Computed values

compound & space group & theory & computed E$_{g}$ (direct) [eV] \\
\hline
rhombohedral H$_{4}$PbNCl$_{3}$ & R3, No. 146 & HSE & 3.704 \\